Simulation summary

DFT-r2SCAN gives Ce2Ni5C3 (space group P4/mbm) a ΔE$_{f}$ of -0.3 eV/atom.
DFT-r2SCAN predicts that ZrCoPtZn (space group F-43m) has an elastic tensor component C$_{11}$ of 209 GPa, an elastic tensor component C$_{12}$ of 143 GPa and an elastic tensor component C$_{44}$ of 78.0 GPa.